r2SCAN+rVV10 gives a free-standing (001) film of 6 cation layers cut from polar orthorhombic (Pca21) ZrO2 (polar axis c, 1×2 cell, with 2 × (OH⁻ added on the positive face and H⁺ added on the negative face), doped with 2 Dy for Zr and 1 O vacancy per 53 Å² cell, dopants in the outermost cation layer at the polarization's negative face) (remark: this method missed its lab check; the doped film is only metastable with the dopants in the middle; includes a rearrangement of a face with the dopants in the middle) a Dy segregation energy relative to the film center, negative when favorable of -0.277 eV per Dy.